Simulation summary

With PBEsol on r2SCAN geometries, we obtain for vacancy-assisted Ir migration in ruthenium (P63/mmc, no. 194) (occupying the Ru lattice site, associated with a missing Ru atom) (remark: the same calculation in r2SCAN missed its lab check on differences between solutes) a Q with thermal equilibrium vacancies of 5.57 eV and a diffusion activation energy at constant vacancy concentration of 2.53 eV.

Calculations on a Sn substitutional on As in gallium arsenide (charge state +1, 2 unpaired electrons, free-carrier scattering neglected) with r2SCAN + T-matrix and Boltzmann transport (remark: this method missed its lab check on dopants that give free carriers; the defect's scattering is probably a little low; leaves out scattering by the defect's spin or reorientation; rough, as its electronic state depends on the k-points; sensitive to a small gap between the defect's levels) yield a defect density required to reduce the lattice thermal conductivity by 10% at 300 K of 9.6e+18 cm⁻³ and a defect density required to reduce the lattice thermal conductivity by 50% at 300 K of 1.6e+20 cm⁻³.

With LAK on r2SCAN geometries, we obtain for an O atom (bonded to 2 Ga and 1 Zn at 1.84 to 2.02 Å) in non-crystalline Ga-Zn oxide of metal composition Ga:Zn = 1:2 (no defects, quench #7) (remark: such values missed their lab check; a learned potential made the glass) a ¹⁷O C_Q of 4.28 MHz.

With r2SCAN meta-GGA, we obtain for ceria (Fm-3m, no. 225) (CaF2 prototype, tensile axis ∥ [100], all other σ_ij = 0) (remark: run without spin, though a magnetic state lies lower at the highest stress; past the first instability in r2SCAN) a true tensile stress at 37.5% strain of 74.4 GPa, a true tensile stress at 40% strain of 75.6 GPa, a true tensile stress at 42.5% strain of 76.6 GPa, a true tensile stress at 45% strain of 77.1 GPa, a true tensile stress at 47.5% strain of 77.2 GPa and a true tensile stress at 50% strain of 77.0 GPa.

With HSE06 hybrid DFT, we obtain for an O atom (bonded to 2 Si at 1.65 to 1.69 Å with an angle of 144°; 1.1 Å from the defect's centre; 0.4 Å into the 4H-SiC from the interface at the Si face (0001) of 4H-SiC) at a C vacancy (charge 0; 1.3 Å into the 4H-SiC from the interface at the Si face (0001) of 4H-SiC) in a stack of SiO2 on 4H-SiC(0001) and (000-1) (remark: one small model of the interface; atoms move off their sites) an IAO atomic charge of oxygen in the electronic ground state of -0.88 e.

With r2SCAN with half a core hole, we obtain for an O atom (neighbours Ga at 1.88 Å (which has 4 O), In at 2.06 Å (4 O), In at 2.23 Å (6 O); 1.68 Å from the defect) at an O vacancy (charge +2; the missing O was bonded to 1 In, 1 Ga and 1 Zn; nearest metals Ga at 1.9 Å, Zn at 2.0 Å, In at 2.6 Å, Ga at 3.3 Å and Ga at 3.3 Å) in amorphous 2:1:2 indium-gallium-zinc oxide (remark: such values missed their lab check; a learned potential made the glass; includes a lasting rearrangement of the glass) a change in oxygen K-edge X-ray absorption onset energy from that of the same atom without the defect of 0.02 eV and an O K-edge absorption centroid shift relative to the same atom without the defect of -0.03 eV.

Calculations on an isolated [0001] nanowire with a diameter of 0.79 nm, made of titanium (P63/mmc, no. 194) (longitudinal transport at 300 K, 13 atoms per period) with RPBE on rescaled r2SCAN geometries (remark: not checked against measurements; partly reconstructed from the ideal cut; a lower magnetic state may have been missed) yield a ballistic conductance for a Fermi level shift of -0.2 eV of 3.78 G₀, a ballistic conductance for a Fermi level shift of -0.1 eV of 2.88 G₀, a ballistic conductance for a Fermi level shift of +0.1 eV of 3.69 G₀ and a ballistic conductance for a Fermi level shift of +0.2 eV of 2.94 G₀.

Calculations on the band of the symmetric N-H stretch of NH2 bonded to Si (the lower in wavenumber of 2 such; one mode per cell) at the reacting site after the step N-H* + SiMe3(NMe2) → N-SiMe3* + HNMe2 on amorphous Si3N4 with 4.3 NH2 and 4.3 NH per nm² (1.2 nm² cell) with r2SCAN+rVV10 (remark: such values missed their lab check in r2SCAN+rVV10; one small patch, and a learned potential made the glass; the product may have lower forms) yield a harmonic frequency ω of 3463 cm⁻¹, a Morse-corrected vibrational frequency of 3304 cm⁻¹ and a harmonic wavenumber after deuteration (H → D) of 2505 cm⁻¹.

Calculations on the PtSSe/SnS2 heterobilayer (PtSSe on top, ordered S-Pt-Se from the bottom) under interlayer sliding from AbC AbC to AbC BcA stacking (stacking notation starts at the bottom, capitals mark anions, common in-plane lattice imposed on the layers) with r2SCAN+rVV10 (remark: not checked against measurements) yield an in-plane lattice constant of 3.630 Å, a SnS2 layer biaxial strain of -0.69 %, a biaxial strain imposed on the PtSSe (S-Pt-Se from the bottom) layer of 0.65 %, a magnitude of the electrostatic potential step across a lone PtSSe layer on this lattice of 0.736 V, a change in the electrostatic potential step (top vacuum minus bottom vacuum) of 101.8 mV and an out-of-plane 2D switchable polarisation (magnitude of ΔP_z/2) of 0.451 pC/m.

With r2SCAN+rVV10, we obtain for the polar Pca2₁ phase of Hf0.5Zr0.5O2 with 6.25 cat.% Zn and 6.25 cat.% W (unstressed, disorder represented by a single Hf14Zr14Zn2W2O64 quasirandom cell) (remark: not checked against measurements) a calculated E_gap (counting any defect levels) of 2.85 eV.

With r2SCAN meta-GGA, we obtain for S in place of Si at the coincidence heterointerface of tetragonal MoSi2(110) and pure Ru(0001) (Si-site substitution 3.4 Å from the interfacial plane, one impurity atom per 1.24 nm², supercell of 7:19 surface unit cells, 4.2° in-plane rotation, 1.6% and 1.3% strain applied to Ru) (remark: not checked against measurements; an idealized interface, with no sites tried inside the Ru) an energy of the segregated solute minus that of the solute on a substitutional site in bulk MoSi2 of -0.73 eV.

With RPBE ΔSCF on r2SCAN+rVV10 geometries, we obtain for a C atom (in C8H21N2Si; bonded to N and 3 C; C-N 1.48 Å, C-C 1.52 to 1.53 Å) of reacted SiH2(NHtBu)2 (split into C8H21N2Si (on Co and Si) and H (on Co and Si)) on clean CoSi2(111) surface with Si–Co–Si trilayer termination (surface concentration Γ = 0.91 nm⁻²) (remark: not checked against measurements; other products may be lower; the hole is probably overscreened in this small cell; a charge-transfer final state, so the main line may lie higher) a core-level C 1s binding-energy shift (relative to C bonded to N and 3 C in gaseous SiH2(NHtBu)2, after adding the adsorbate-free surface's work function) of -0.10 eV.

Calculations on the reaction Al-O + HCl → Al-Cl + H-O of one molecule with one Al-O bond in a-LaAlO3 (at one typical 1.76 Å bond of the attacked AlO4 unit, leaving O shared by 2 Al and 1 La, its other bonds at 120° and 134° to this one) with PBE0-D3(BJ) on r2SCAN+rVV10 geometries (remark: a learned potential made the glass) yield a calculated E_g(Γ) before the molecule arrives of 5.87 eV.

Calculations on the F-vacancy pair (F(C)–V(C)) in 4H-silicon carbide (P63mc, no. 186) (h and k C sites, moment 0 μB for q = +1 and 1 μB for q = 0, metastable structure for q = 0) with HISS (remark: it has rearranged away from the named sites) yield a generalized coordinate change ΔQ, charge states +1/0 of 1.32 amu^½ Å and a largest atomic displacement between the +1 and 0 charge states of 0.12 Å.

Calculations on Al_i in amorphous Ta2N (initially placed in the largest voids and relaxed, averaged over sites) with PBEsol on r2SCAN geometries (remark: not checked against measurements; a learned potential made the glass; the glass settled further at some sites; an estimate, as the glass settled further at some sites) yield a formation energy in the Al-rich limit (bulk Al reference) of 0.08 eV.

Calculations on one impact of a neutral 5 eV F atom on bare TiN(100) (incident along the normal, on a line that passes 1.08 Å from N at the top and 1.12 Å from Ti 0.2 Å below the top, slab at 0 K) with r2SCAN molecular dynamics (remark: the total energy wasn't well conserved; one trajectory, not a mean) yield an E_kin of the remaining atoms at the final time step (310 fs) of 3.61 eV, a final ΔE_pot (t = 310 fs) of -1.62 eV and a total energy absorbed by the damping that represents the bulk at the final time of 310 fs of 2.91 eV.

Calculations on cleavage through a sheet of Ta on Mo sites in the (001) plane of MoSi2 (I4/mmm) (C11b structure, 2.44 Ta per nm² or 1 per 4 primitive cells of the plane, neutral cell, cut between atomic planes 1.33 Å apart, with Si outermost on both sides, with Ta in the crystal before cleaving) with r2SCAN meta-GGA yield a q_Bader(Ta) of 0.80 e, a d_min(Ta-Si) of 2.632 Å and an out-of-plane expansion at the sheet of 0.05 Å.

With r2SCAN meta-GGA, we obtain for the recoil ejection of Hf from the surface of bare m-HfO2(-111) surface (Hf recoil at polar 25° from the outward normal, random open azimuth, Hf 0.91 Å below the topmost atom with 6 bonds to surface O atoms, 1.31 nm² slab cell, 0 K) (remark: not checked against measurements) a ΔE for removal of neutral Hf to infinity (all atoms frozen) of 24.62 eV.

With r2SCAN on HSE06 geometries, we obtain for Be on Al's site next to Y on Al's site in wurtzite AlN (P63mc) (charge 0, spin 1/2, about C1 symmetry, nucleus: N with 1 Be at 1.79 Å and 3 Al at 1.88 to 1.89 Å, 2.61 Å from the atom with the most spin) (remark: in a test radical the isotropic part was over 25% off the all-electron value) a ¹⁴N Fermi contact hyperfine constant of 20.4 MHz and a ¹⁴N anisotropic hyperfine constant b (A∥ = a + 2b) of 8.67 MHz.

Calculations on interstitial Ir in α-Al2O3 (R-3c) (charge 0, spin 1/2, about C1 symmetry, nucleus: Al with 6 O at 1.85 to 1.97 Å, 4.11 Å from the atom with the most spin) with r2SCAN on HSE06 geometries (remark: this charge is never the stable one; the isotropic part lacks core polarization) yield an isotropic ²⁷Al HFCC of 19.2 MHz and a ²⁷Al anisotropic hyperfine constant b (A∥ = a + 2b) of 1.51 MHz.

Calculations on a surface Ta atom (bonded to 5 N, and to N of the adsorbate; 0.3 Å below the adsorbate-free surface's top heavy atom; Ta-N 2.21 to 2.48 Å, Ta-adsorbate N 1.99 Å; one of 2 alike) beside reacted W(NtBu)2(NMe2)2 (split into C10H24N3W (on N and Ta) and C2H6N (on Ta)) on bare cubic TaN(100), distorted (coverage 0.65 per nm²) with PBEsol ΔSCF on r2SCAN+rVV10 geometries (remark: its lab check passed, but had no case like this; the thin slab distorts; the surface is metastable, as it has a lower form; the slab is probably too thin, so it may be 0.4 eV off; its calibration, in a metal, may not carry over; other products may be lower) yield a binding energy of the Ta 4f7/2 photoemission line (zero at the Fermi level, calibrated using one measured line) of 23.90 eV.

Calculations on an In atom (bonded to 6 O at 2.07 to 2.51 Å) in non-crystalline In-Zn oxide of metal composition In:Zn = 5:1 (no defects, quench #6) with LAK on r2SCAN geometries (remark: such values missed their lab check, which had only other elements; a learned potential made the glass) yield a ¹¹⁵In quadrupole coupling C_Q (eQV_zz/h) of -231 MHz.

Calculations on the gas-phase dissociative electron attachment e⁻ + VO(OEt)3 → VO(OEt)2 + OEt⁻ with B2GP-PLYP-D3(BJ)//ωB97X-D3(BJ) (remark: not checked against measurements) yield a thermochemical onset at 0 K of 2.49 eV.

With HSE06 hybrid DFT, we obtain for an O vacancy near the interface of amorphous SiO2 on β-Ga2O3(-201) (6.1 Å into the β-Ga2O3 from interface 2, at a site bonded to 4 Ga) (remark: one site in one model; this method missed its lab check) an isotropic HFCC (69Ga) of the atom with the largest spin population, charge state +1 of 2719.9 MHz.